Computed values

r2SCAN gives a sheet of VS2 (+1% biaxial strain in its plane) an E<sub>vac</sub> − E<sub>CBM</sub> of 5.8 eV.

PBEsol gives Ru<sub>3</sub>Ni (space group Pmmm, no. 47) (-1% biaxial strain in the (001) plane) a mean density of states in a window of roughly ±0.2 eV centred on E<sub>F</sub> of 1.210 states/eV per atom, a ⟨v<sub>F</sub>⟩ of 3.786 10⁵ m/s, an E<sub>strain</sub> of 5.468 meV atom⁻¹ and an average in-plane stress (tensile positive) of -6.414 GPa.

PBEsol gives ordered Ta<sub>0.5</sub>Nb<sub>0.5</sub>W (space group P2/m, no. 10) an E<sub>form</sub> of -0.1 eV atom⁻¹.

LDA predicts that PbCuSe<sub>2</sub> (space group P4/mmm, no. 123) has an E<sub>form</sub> of 0.0 eV atom⁻¹.